Computed values

Q: What does DFT (r2SCAN) give for NiGe (No. 62) (MnP-type, b < a < c, uniaxial tension along [001], all other stress components relaxed)?
A: The d_min(Ni–Ni) at peak stress (neighbor pairs of the unstrained lattice) is 2.64 Å, the largest separation of initially neighboring nickel atoms at the highest stress reached is 3.12 Å, the shortest Ni–Ge bond length at peak stress among bonds present in the unstrained crystal is 2.36 Å and the max. Ni-Ge interatomic distance at max. stress (zero-strain neighbor list) is 2.52 Å.